DFT results

v2-sregTM predicts that a sheet of Ni3GaTe2 (space group P63/mmc) (4 layers) has an electronic density of states near the Fermi level (within about 0.2 eV) of 0.613 states/eV per atom.

r²SCAN predicts that the (11-20) surface of Ru3Ni (space group P-6m2) (8.0 Å film) has an electronic density of states near the Fermi level (within about 0.2 eV) of 1.349 states/eV per atom.

r2SCAN+D3(BJ)-ATM+SOC gives an atomically thin sheet of Hf$_{2}$TaSe$_{3}$Te$_{3}$ (space group Cm) (1 monolayer) an electronic density of states near the Fermi level (within about 0.2 eV) of 0.383 states/eV per atom.

r²SCAN gives a V$_{2}$GaC MAX phase(11$\bar{2}$0) slab (4.4 Å thick) an electronic density of states near the Fermi level (within about 0.2 eV) of 0.445 states/eV per atom.

GGA-PBEsol gives a Nb$_{4}$O$_{5}$(001) slab (space group P4$_{2}$/nmc) (4.8 Å thick) an electronic density of states near the Fermi level (within about 0.2 eV) of 0.543 states/eV per atom.

HSE gives a (110) film of MnAu2Zn (about 9 Å thick, with Ag for the outermost Au) an electronic density of states near the Fermi level (within about 0.2 eV) of 0.290 states/eV per atom and a highest spin moment of any atom of 4.571 μB.

r²SCAN gives a Ca$_{4}$ZnAl(110) slab (space group P4/mmm) (7.8 Å thick) (remark: doubtful) an electronic density of states near the Fermi level (within about 0.2 eV) of 0.747 states/eV per atom.

DFT-LDA gives an Au$_{4}$InGa$_{2}$(10$\bar{1}$1) slab (space group R$\bar{3}$m) (3.6 Å thick) an electronic density of states near the Fermi level (within about 0.2 eV) of 0.312 states/eV per atom.